{"formula": "ordered Zn0.5Hg0.5Se0.5Te0.5", "sg": "R3m", "case": "(11-20) face, 4.4 Å film", "xc": "GGA-PBE", "mean distance to the closest neighbouring atom [Å]": 2.537, "distance between the top and bottom atomic planes of the slab [Å]": 3.077, "separation of the closest pair of atoms [Å]": 2.407}
{"formula": "Ga2Te3", "sg": "R-3m", "case": "(11-20) face, 6.1 Å film", "xc": "GGA-PBEsol", "mean distance to the closest neighbouring atom [Å]": 2.711, "distance between the top and bottom atomic planes of the slab [Å]": 4.357, "separation of the closest pair of atoms [Å]": 2.636}